Calculated properties

Zr₂InC MAX phase, substitutional Al on the In site (Al_In), 1 in 8; r2SCAN meta-GGA (remark: doubtful: it includes the strain energy of another functional's geometry); energy of substitution 0.41 eV
ordered TiSi₀.₈₇₅Ge₀.₁₂₅ (No. 12), substitutional Sn on the Si site (Sn_Si) (site 2 of 5), 1 in 14; r2SCAN meta-GGA (remark: doubtful: it includes the strain energy of another functional's geometry); energy of substitution 1.06 eV
FeCoNi (I4mm), Zn substituting for Fe, 1 in 9; GGA-PBE; energy of substitution -0.10 eV
theta-Al₂O₃ (No. 12), substitutional Ce on the Al site (Ce_Al) (4-fold site), 1 in 12; GGA-PBE; energy of substitution 1.91 eV
ordered W₀.₅Mo₀.₅S₀.₇₅Se₁.₂₅ (No. 156), substitutional vanadium on the Mo site (site 1 of 2), 1 in 6; PBE+D3(BJ); energy of substitution 0.05 eV
ordered Cd₀.₅Hg₀.₅S (No. 160), substitutional I on the S site (I_S) (next to 1 Cd and 3 Hg), 1 in 14; PBE+D3(BJ) (remark: doubtful: it includes the strain energy of another functional's geometry); energy of substitution 0.32 eV
BC₂N (No. 17), substitutional P on the N site (P_N), under -0.8% of biaxial strain in the (010) plane, 1 in 8; optB88-vdW (remark: doubtful: it includes the strain energy of another functional's geometry); energy of substitution 4.40 eV
TiSi₃C₄ (No. 115), substitutional Sc on the Ti site (Sc_Ti), 1 in 4; GGA-PBE (remark: doubtful: it includes the strain energy of another functional's geometry); energy of substitution 1.21 eV
MoCoNi₃Si₇ (No. 160), substitutional Sn on the Si site (Sn_Si) (site 5 of 7), 1 in 21; r2SCAN meta-GGA; energy of substitution 1.32 eV
gamma-Si3N4 (Fd-3m), Al substituting for Si (4-fold site), 1 in 12; SevenNet-0 (machine-learned potential); energy of substitution 0.40 eV
Hf₂ZrSnO₈ (No. 47), substitutional La on the Hf site (La_Hf) (site 1 of 2), 1 in 4; r2SCAN meta-GGA; energy of substitution 4.48 eV
Hf2Si3C5 (P3m1), Y substituting for Hf (site 1 of 2), 1 in 8; r2SCAN meta-GGA; energy of substitution 2.52 eV